Simulation summary

amorphous InGaZnO₄ with a low mass density of 5.53 g cm⁻³, Ga atom (with a share of the trapped electrons; neighbours O at 1.86, 1.87 and 1.88 Å; nearest metal Ga at 2.40 Å; 2.53 Å from the defect) at an O vacancy holding one H (charge -1; as H on metal; the missing O was bonded to 1 In and 2 Ga; nearest metals Ga at 1.6 Å, In at 2.1 Å, Ga at 2.5 Å, Zn at 3.4 Å and In at 3.5 Å) by HSE06 on r²SCAN geometries (remark: such values missed their lab check; a learned potential made the glass; metals trap two of the electrons, and in HSE06 such forms are almost never as stable as charge +1; includes a lasting rearrangement of the glass) => ⁷¹Ga quadrupole coupling constant (C_Q) 18.2 MHz, asymmetry ηQ of the quadrupole coupling tensor 0.76